Computed values

gaseous Mo(CH3CH(CH3)O)Cl3 by PW6B95-D3(BJ)//ωB97X-D3(BJ) (remark: the singlet is spin-contaminated, so the true gap may be twice this) => singlet energy relative to the triplet 31.9 kJ mol⁻¹
wurtzite AlN [P63mc], Ru on Al's site, net spin 2 μB at charge -1 and 3 μB at charge -2 by DD-r²SCAN (remark: the spin is unsure; a lower electronic state was found; such values missed their lab check) => energy released on relaxing charge state -1 from the equilibrium geometry of charge state -2 to its own 1.02 eV, Huang–Rhys factor in charge state -1, starting from the geometry of charge state -2 45, effective phonon frequency ħΩ for charge state -1 in the -1/-2 configuration coordinate diagram 19 meV, energy released on relaxing charge state -2 from the equilibrium geometry of charge state -1 to its own 1.09 eV, Huang–Rhys factor in charge state -2, starting from the geometry of charge state -1 47, effective phonon frequency ħΩ for charge state -2 in the -1/-2 configuration coordinate diagram 20 meV